Calculated properties

| Crystal | Case | Functional | Remark | Result |
|---|---|---|---|---|
| clean TiN(100) | Mo(CO)6 adsorbed on a full inhibitor layer of methanethiol (bound by MeSH → CH3S* + ½ H2; 6.2 per nm²), surface cell area 1.78 nm² | transition-state theory on optB88-vdW//r2SCAN+rVV10 | not checked against measurements; with estimated vibrations | log10 of the rate coefficient for molecular desorption in s⁻¹ at 150 °C 11.6; log10 of the rate coefficient for molecular desorption in s⁻¹ at 250 °C 12.6 |
| Cl-terminated Si0.5Ge0.5(100)-(2×1) (one Cl per dimer atom) | GeCl4 adsorbed, surface cell area 1.22 nm² | transition-state theory on HSE06-D3(BJ)//r2SCAN+rVV10 | not checked against measurements; one random arrangement of the alloy | log10 of the rate coefficient for molecular desorption in s⁻¹ at 150 °C 12.6 |
| alpha-cristobalite SiO2(101) with 4.9 surface hydroxyls per nm² present as single silanols | MoCl5 adsorbed on a full inhibitor layer of (dimethylamino)trimethylsilane (bound by SiMe3(NMe2) + H* → SiC3H9* + C2H7N; 2.5 per nm²), surface cell area 1.63 nm² | transition-state theory on HSE06-D3(BJ)//r2SCAN+rVV10 | not checked against measurements; with estimated vibrations | log10 of the rate coefficient for molecular desorption in s⁻¹ at 250 °C 12.1; log10 of the rate coefficient for molecular desorption in s⁻¹ at 400 °C 13.1 |
| clean W(110) surface | tetrakis(dimethylamido)zirconium adsorbed on a full inhibitor layer of butanethiol (bound by BuSH → C4H9S* + ½ H2; 6.1 per nm²), less one molecule per cell,, surface cell area 1.48 nm² | transition-state theory on optB88-vdW//r2SCAN+rVV10 | not checked against measurements; the reference layer relaxed to a lower form; with estimated vibrations | log10 of the rate coefficient for molecular desorption in s⁻¹ at 150 °C 9.6; log10 of the rate coefficient for molecular desorption in s⁻¹ at 250 °C 11.4; log10 of the rate coefficient for molecular desorption in s⁻¹ at 350 °C 12.6 |
| bare Cu(111) | tetrakis(dimethylamido)hafnium adsorbed on a full inhibitor layer of octylphosphonic acid (bound by OctPO3H2 → PC8H18O3* + ½ H2; 5.4 per nm²), 1.48 nm² cell | transition-state theory on optB88-vdW//r2SCAN+rVV10 | not checked against measurements; with estimated vibrations | log10 of the rate coefficient for molecular desorption in s⁻¹ at 150 °C 11.5; log10 of the rate coefficient for molecular desorption in s⁻¹ at 250 °C 12.9 |
| clean Ru(0001) surface | HfCl4 adsorbed on a full inhibitor layer of octylphosphonic acid (bound by OctPO3H2 → PC8H18O3* + ½ H2; 5.7 per nm²), surface cell area 1.57 nm² | transition-state theory on optB88-vdW//r2SCAN+rVV10 | not checked against measurements; with estimated vibrations | log10 of the rate coefficient for molecular desorption in s⁻¹ at 150 °C 11.7; log10 of the rate coefficient for molecular desorption in s⁻¹ at 250 °C 12.6 |
| amorphous HfO2 with 6.7 OH per 100 Å² of surface | tetrakis(dimethylamido)hafnium adsorbed on a full inhibitor layer of isopropanol (bound by iPrOH + OH* → C3H7O* + H2O; 5.0 per nm²), less one molecule per cell,, surface cell area 1.19 nm² | transition-state theory on HSE06-D3(BJ)//r2SCAN+rVV10 | not checked against measurements; one patch of a glass that a learned potential made; with estimated vibrations | log10 of the rate coefficient for molecular desorption in s⁻¹ at 150 °C 11.5; log10 of the rate coefficient for molecular desorption in s⁻¹ at 250 °C 13.0 |
| non-crystalline Si3N4 with 4.3 surface NH2 and 4.3 surface NH per square nanometer | bis(ethylcyclopentadienyl)ruthenium adsorbed on a full inhibitor layer of octylphosphonic acid (bound by OctPO3H2 + NH2* → PC8H18O3* + NH3; 4.3 per nm²), less one molecule per cell,, surface cell area 1.16 nm² | transition-state theory on ωB97M-V//r2SCAN+rVV10 | not checked against measurements; one patch of a glass that a learned potential made; the reference layer relaxed to a lower form; the slab has a lower form; with estimated vibrations | log10 of the rate coefficient for molecular desorption in s⁻¹ at 150 °C 10.8; log10 of the rate coefficient for molecular desorption in s⁻¹ at 250 °C 12.3 |